DFT results

- tetragonal CaHfSb [P4/nmm]: r2SCAN meta-GGA electron-phonon resistivity at 300 K 26 μΩ-cm
- hexagonal Zr2S [P6_3/mmc]: HSE06 hybrid DFT (remark: without LO-TO splitting) highest optical phonon frequency at Γ 330 1/cm
- cubic Ca2CuSi [Fm-3m]: TM E_form -0.2 eV atom⁻¹
- tetragonal Y4Zr [I4/m]: r2SCAN+D3(BJ)+SOC DOS within ~0.2 eV of EF 1.303 states/eV per atom